Computed values

When C6Al2Cl10N2S4 [P-1] (at 3 GPa) is calculated with rVV10 (remark: doubtful), the average electron effective mass is 2.00 m0.
We ran r²SCAN+rVV10 on Mn1 Ni1 S2 [P-4m2, #115] and found that its spectral reflectance at 589 nm is 41.93 %, its n(589 nm) is 2.522, its extinction coefficient k at 589 nm is 2.229, its n(193 nm) is 1.930 and its extinction coefficient k at 193 nm is 1.597.
When GdLu5N6 [C2/m] is calculated with DFT-PBEsol, the bulk elastic modulus is 179 GPa.
When C20H18 [C2] (at 3 GPa) is calculated with r²SCAN+D3(BJ) (remark: without LO-TO splitting), the maximum zone-center phonon frequency (no LO-TO splitting) is 3217 cm⁻¹.
When Ba3 Fe2 Se9 Sr1 [P3m1, #156] is calculated with DFT-HSE06 (remark: not the ground state; doubtful: it includes the strain energy of another functional's geometry), the ΔE<sub>f</sub> is -1.1 eV atom⁻¹.
When Cu1 O2 V1 [P6<sub>3</sub>/mmc, #194] (on the lattice of ScCuO2) is calculated with DFT-r2SCAN, the maximum site-projected spin moment is 1.891 μ_B.
We ran DFT-HSE06 on Co1 Cr1 F6 Rb1 [P312, #149] and found that its total magnetic moment per atom is 0.7 μ_B/atom.
We ran DFT-r2SCAN on stannite BeCu<sub>2</sub>SnSe<sub>4</sub> (on the lattice of BeCu2GeSe4) (remark: doubtful: the gap is so narrow that the bands may be crossed or inverted) and found that its calculated direct gap E<sub>g</sub>,dir is 0.061 eV.
When Au1 F6 Rb1 [R-3, #148] is calculated with DFT-r2SCAN, the hole effective mass (harmonic mean over directions) is 4.536 m0.
When Ba1 Mg3 O6 Sr2 [C2, #5] (+3% shear strain between [100] and [010]) is calculated with DFT-HSE06, the calculated energy band gap is 4.6 eV.
When Fe1 Ni2 Pt2 Si2 [C2/m, #12] (spins up-up-down) is calculated with LDA (VWN), the total magnetic moment per atom is 0.1 μ_B/atom.
We ran SCAN on C<sub>28</sub>H<sub>30</sub>O<sub>2</sub>S<sub>2</sub> [P-1, #2] and found that its calculated energy band gap is 0.8 eV.